Computed values

tetragonal ordered HgSe0.2Te0.8 in I-4, Hg-site Ga (Ga_Hg) (next to 4 Te), 1 out of 15 by r²SCAN+SOC (remark: doubtful: it includes the strain energy of another functional's geometry) → substitution energy 0.19 eV